DFT results

Calculations on C₆H₁₂N₂O₈ (P1̄, No. 2) (under an applied pressure of 4 GPa) with r²SCAN+D3(BJ) (remark: doubtful) yield an effective mass of electrons of 4.13 m_e.